{"compound": "reaction Ir(hfac)(CO)2(g) + 5 HCOOH(g) → Ir(s) + 2 CO2(g) + 10 CO(g) + 5/2 H2(g) + 6 HF(g)", "system": "hfac: hexafluoroacetylacetonate", "method": "ωB97M(2) with measured sublimation enthalpies", "remark": "the same calculation in ωB97M-V missed its lab check", "ΔHr at 298 K [eV]": 3.37}
{"compound": "the reaction Zr(N(CH3)2)4(g) + Si2H6(g) → ZrSi2(s) + 4 CH3NCH2(g) + 5 H2(g)", "method": "r2SCAN+rVV10//rev-vdW-DF2", "remark": "this method missed its lab check, putting depositions too far uphill", "reaction energy without zero-point or thermal corrections [eV]": 4.65, "reaction free energy at 200 °C with each gas at 1 bar [eV]": -0.30, "reaction free energy at 300 °C with each gas at 1 bar [eV]": -1.17, "reaction free energy at 400 °C with each gas at 1 bar [eV]": -2.04}
{"compound": "carbon", "space_group": "Fd3̄m, #227", "system": "(N_{C}–Si_{C}) defect complex, charge 0, spin 1/2, about Cs symmetry, nucleus: N with 2 C at 1.44 Å and 1 Si at 1.65 Å, part of the defect, 2.04 Å from the atom with the most spin", "method": "r2SCAN on HSE06 geometries", "remark": "in a test radical the isotropic part was over 25% off the all-electron value", "a_iso(¹⁴N) [MHz]": 91.5, "¹⁴N anisotropic hyperfine constant b (A∥ = a + 2b) [MHz]": 9.87}
{"compound": "triniobium aluminide", "space_group": "Pm3̄n, #223", "method": "r2SCAN", "remark": "not checked against measurements", "area-normalized bulk ballistic conductance G_bal/A along [101̄] at 300 K [×10¹⁵ S/m²]": 1.00}